Calculated properties

Compound & Symmetry & Theory & Result \\
\hline
ScTaPt4 & C2/m & r2SCAN & average Sc Bader charge 1.65 e; average Ta Bader charge 1.62 e; average Pt Bader charge -0.82 e \\
Na5AmO6 & C2/m & r2SCAN & average Na Bader charge 0.87 e; average Am Bader charge 2.51 e; average O Bader charge -1.14 e \\
NaCdPSe$_4$ & #82 & r2SCAN+rVV10 & average Na Bader charge 0.85 e; average Cd Bader charge 0.81 e; average P Bader charge 0.57 e; average Se Bader charge -0.56 e \\
Ba$_4$FeRh$_2$O$_9$ & #150 & r2SCAN+U & average Ba Bader charge 1.57 e; average Fe Bader charge 1.78 e; average Rh Bader charge 1.38 e; average O Bader charge -1.20 e \\
Rb2PaAt6 & Fm-3m & r2SCAN+rVV10 & average Rb Bader charge 0.87 e; average Pa Bader charge 1.95 e; average At Bader charge -0.62 e \\
BCuPt$_6$Y$_2$ & R$\bar{3}$m, no. 166 & r2SCAN & average Y Bader charge 1.88 e; average Pt Bader charge -0.72 e; average Cu Bader charge 0.12 e; average B Bader charge 0.40 e \\
Rh$_8$Zn$_5$B$_4$ & #65 & r2SCAN & average Rh Bader charge -0.38 e; average Zn Bader charge 0.53 e; average B Bader charge 0.09 e \\
C$_7$H$_{11}$N$_3$O$_3$ & #2 & r2SCAN+rVV10 & average C Bader charge 0.60 e; average H Bader charge 0.34 e; average O Bader charge -1.29 e; average N Bader charge -1.34 e \\
C$_{15}$H$_{19}$NO$_3$S & #2 & r2SCAN+rVV10 & average C Bader charge 0.23 e; average H Bader charge 0.07 e; average O Bader charge -1.19 e; average N Bader charge -1.07 e; average S Bader charge -0.02 e \\
Sc$_3$Ni$_2$ & #148 & r2SCAN & average Sc Bader charge 1.33 e; average Ni Bader charge -1.99 e \\
Ta$_4$RhC$_2$ & #63 & r2SCAN & average Ta Bader charge 1.46 e; average Rh Bader charge -1.71 e; average C Bader charge -2.06 e \\
Sr$_2$Rh$_2$Sn & #15 & r2SCAN & average Sr Bader charge 1.30 e; average Rh Bader charge -1.18 e; average Sn Bader charge -0.23 e \\
C$_3$H$_4$N$_4$O$_2$ & #14 & r2SCAN+rVV10 & average C Bader charge 0.94 e; average H Bader charge 0.37 e; average O Bader charge -1.24 e; average N Bader charge -0.46 e \\
AgMnCr$_4$S$_8$ & #216 & r2SCAN & average Ag Bader charge 0.48 e; average Mn Bader charge 1.28 e; average Cr Bader charge 1.41 e; average S Bader charge -0.92 e \\
TiRuO$_4$ & #65 & r2SCAN & average Ti Bader charge 2.36 e; average Ru Bader charge 1.94 e; average O Bader charge -1.08 e \\
Ba$_2$Eu$_2$Sb$_2$O & #139 & r2SCAN+rVV10 & average Ba Bader charge 1.29 e; average Eu Bader charge 1.33 e; average Sb Bader charge -1.88 e; average O Bader charge -1.46 e \\
Sr$_4$Mg & #87 & r2SCAN & average Sr Bader charge 0.57 e; average Mg Bader charge -2.30 e \\
Ce$_4$ON$_3$ & #65 & r2SCAN & average Ce Bader charge 1.70 e; average O Bader charge -1.43 e; average N Bader charge -1.79 e \\
SrCa$_2$MgRh & #123 & r2SCAN & average Sr Bader charge 0.99 e; average Ca Bader charge 1.12 e; average Mg Bader charge 0.83 e; average Rh Bader charge -3.82 e \\
Sc$_4$NCl$_6$ & #55 & r2SCAN & average Sc Bader charge 1.69 e; average N Bader charge -2.15 e; average Cl Bader charge -0.77 e \\
Ca$_4$Te$_3$I$_2$ & #12 & r2SCAN+rVV10 & average Ca Bader charge 1.49 e; average Te Bader charge -1.45 e; average I Bader charge -0.80 e \\
Ba$_{13}$Ca$_2$ & #2 & r2SCAN & average Ba Bader charge 0.16 e; average Ca Bader charge -1.05 e \\
FeCrSe$_4$ & #12 & r2SCAN+rVV10 & average Fe Bader charge 0.89 e; average Cr Bader charge 1.21 e; average Se Bader charge -0.53 e \\
Hf$_2$Co$_{12}$P$_7$ & #174 & r2SCAN & average Hf Bader charge 1.84 e; average Co Bader charge 0.10 e; average P Bader charge -0.69 e \\